First-principles data

Calculations on (O₂)_i in a-GaZnO (Ga:Zn = 1:1) (charge -1, as a superoxide ion, with O bonded to Ga at 2.08 Å, and O bonded to Zn at 2.03 Å) with r²SCAN (remark: a learned potential made the glass) yield a bond distance R_O–O of 1.326 Å, a wavenumber of the highest harmonic normal mode of the defect in a frozen host of 1174 1/cm and an average Bader charge of those O atoms of -0.41 e.